Computed values

Q: What does MACE-MPA-0 (machine-learned potential) give for CuCo (P-6m2)?
A: The elastic stiffness constant C44 is 46.98 GPa, the νH is 0.337, the aggregate compressional wave velocity VP is 5.210 km s⁻¹, the polycrystalline transverse sound velocity is 2.581 km s⁻¹ and the elastic Debye temperature θD is 382.8 K.

Task: estimate the PBE+D4 result for NaNO2 (Imm2) (-2.4% biaxial strain in the (100) plane).
Answer: E_strained − E_unstrained 3.266 meV atom⁻¹ and mean in-plane stress σ∥ (positive = tensile) -1.623 GPa